DFT results

Within r2SCAN meta-GGA, Ruddlesden–Popper NaPrTiO4 (remark: 4f moments left out) is found to have a net magnetization of 0.00 μ_B/atom.
Within r2SCAN meta-GGA, Re5Os3Pd4 [R3m] (spin polarisation off) is found to have a density ρ of 18.37 g/cm^3, a cohesive energy of 6.56 eV per atom and a N(E_F) of 0.93 per eV per atom.
Nb5FeB2 [I4/mcm] was studied in r2SCAN meta-GGA, where its net magnetization equals 0.00 μ_B/atom.
RbLiAl2Se4 [Cc] was studied in HSEsol, where its calculated E_g equals 3.83 eV.
Li2EuGeO4 [I-42m] was studied in r2SCAN+U, with Eu²⁺ and U = 5 eV, where its energy position of the first unoccupied 4f state from r²SCAN+U equals 13.3 eV and its position of the highest occupied 4f level (r2SCAN+U) equals 2.7 eV.
Within r2SCAN meta-GGA, LiNiFeO4 [C2/m] is found to have a highest magnetic moment on any atom of 3.13 μ_B, a J_s of 0.52 T and an energy gain of the FM state over the most stable alternative spin configuration of -109 meV per magnetic atom.
Within r2SCAN+U, BeCoO2 [I-42d] is found to have a highest magnetic moment on any atom of 2.44 μ_B, a J_s of 0.00 T and an energy gain of the FM state over the most stable alternative spin configuration of -75 meV per magnetic atom.
TiTeCl2 [C2/m] was studied in r2SCAN+U+rVV10, where its highest magnetic moment on any atom equals 0.85 μ_B, its J_s equals 0.00 T and its energy gain of the FM state over the most stable alternative spin configuration equals -5 meV per magnetic atom.
Within r2SCAN+rVV10, CsK4Br5 [I4/mmm] is found to have a net magnetization of 0.00 μ_B/atom.
Hf3Ta2Ir3 [P4mm] was studied in r2SCAN meta-GGA, where its net magnetization equals 0.00 μ_B/atom.
AgNi(SeO3)2 [P21/c] was studied in r2SCAN meta-GGA, where its volume per atom equals 12.3 Å^3/atom.
Within DFT (PBE), CaP2O3N2 [Pmc21] is found to have a density ρ of 2.76 g/cm^3 and a cohesive energy of 5.37 eV per atom.